a substrate-free HfO₂ film 6 cation layers thick, cut parallel to the (001) plane of the tetragonal P42/nmc crystal (indices based on a 3.6 × 3.6 × 5.2 Å unit cell, -3% in-plane biaxial strain, no adsorbates) was studied in HSE06 on r2SCAN+rVV10 geometries (remark: not checked against measurements), where its E_surf (mean of both faces, relative to the equally strained crystal) equals 1.2 J m⁻², its E − E_bulk(monoclinic P21/c, unstrained) equals 582.7 meV per cation, its relative energy of the identically strained bulk counterpart (unstrained monoclinic P21/c bulk taken as zero) equals 277.6 meV per cation and its magnitude of the vacuum-level offset between the two faces equals 0.00 eV.
Within r2SCAN on r2SCAN+rVV10 geometries, a free-standing (100) film of 8 cation layers cut from monoclinic (P21/c) Hf0.5Zr0.5O2 (Hf and Zr in alternate planes, bare) (remark: not checked against measurements) is found to have an E_surf (mean of both faces) of 1.8 J m⁻², an E − E(bulk monoclinic P21/c) of 392.7 meV per cation and a magnitude of the vacuum-level offset between the two faces of 0.00 eV.
Within PBEsol on r2SCAN+rVV10 geometries, a free-standing (001) film of 6 cation layers cut from anatase (I41/amd) TiO2 (2×2 cell, with 1 H2O taken up on each face per 57 Å² cell) (remark: the same calculation in r2SCAN+rVV10 missed its lab check) is found to have an E_surf (mean of both faces, relative to the crystal and free H2O at 0 K) of 0.7 J m⁻² and a total-energy change on adsorption per H₂O added to the pristine slab (negative if stabilizing) of -1.390 eV.
Within one-shot HSE06 on r2SCAN+rVV10 orbitals and geometries, a substrate-free ZrO₂ film 6 cation layers thick, cut parallel to the (110) plane of the tetragonal P42/nmc crystal (planes indexed using lattice constants 3.6, 3.6, 5.2 Å, after adsorption of 2 HCl on each face of the 26 Å² cell) (remark: not checked against measurements; it may have no barrier to the lower form; only metastable) is found to have an E_surf (mean of both faces, relative to the crystal and free HCl at 0 K) of 0.1 J m⁻², an excess energy over the bulk monoclinic (P21/c) polymorph and free HCl molecules at 0 K of 123.6 meV per cation and a total-energy change on adsorption per HCl added to the pristine slab (negative if stabilizing) of -1.393 eV.